Task: estimate the r2SCAN-D4/SMD//B3LYP-D4 result for the aqueous Y(OH)F(H2O)-OY(OH)2(H2O) + H3PO4 reaction (Y–O cleavage, Y2O3 cluster model) (3 further explicit waters, etchant at 1 mol/L, a path on which the metal first binds the new group) (remark: this method missed its lab check; in ωB97M-V/SMD it lies below a neighboring minimum, so is no barrier from that side; includes the metal's uptake of water; the metal may hold too few waters; forms with a further bridge, which can be much lower, were left out).
Answer: G_rel of the 3rd TS (H transfer, T = 25 °C, zero at separated reactants) -154.9 kJ/mol

Q: What does transition-state theory on r2SCAN+rVV10 give for the reaction SiH2Cl2(g) → SiH2Cl* + Cl* (dissociative adsorption; SiH2Cl goes to the Ge atom and Cl to the Si atom) at two bonded surface atoms (bare Si and bare Ge) on otherwise hydrogen-covered silicon (110) surface (1.25 nm² cell) (remark: this method missed its lab check on barriers)?
A: The log k (base 10, s⁻¹) referenced to the adsorbed state, T = 800 °C is 10.8 and the log k (base 10, s⁻¹) referenced to the adsorbed state, T = 1000 °C is 10.9.